## an O vacancy with 2 N in place of 2 O beside it near the interface of orthorhombic Hf0.5Zr0.5O2(100) on amorphous SiO2, 0.3 Å into the orthorhombic Hf0.5Zr0.5O2 from interface 1
TASK results
remark: one site in one model; a metastable level in HSE06; the defect moves or rebonds away from this site; includes a wider rearrangement of the stack; the same calculation in HSE06 missed its lab check
trap level E_t(+2/+1) referenced to E_V of orthorhombic Hf0.5Zr0.5O2: 1.08 eV
trap level E_t(+1/0) referenced to E_V of orthorhombic Hf0.5Zr0.5O2: 0.93 eV

## interstitial O near the interface of orthorhombic Hf0.5Zr0.5O2(100) on amorphous Al2O3, 4.4 Å into the amorphous Al2O3 from interface 1, bonded to 3 Al at charge 0, bonded to 3 Al at charge -2
hybrid DFT (HSE06) results
remark: one site in one model; a metastable level; the defect moves or rebonds away from this site; a charge may be bound only by the small cell; its depth differs with its charge; this method missed its lab check
trap level E_t(0/-1) referenced to E_V of orthorhombic Hf0.5Zr0.5O2: 3.03 eV
(0/-1) thermodynamic charge transition level referenced to the conduction-band minimum of orthorhombic Hf0.5Zr0.5O2, positive downward: 2.54 eV
Fermi level above the amorphous Al2O3 VBM at which charge states 0 and -1 have equal formation energy: 2.60 eV
trap depth below the conduction band of amorphous Al2O3, 0/-1 transition: 2.84 eV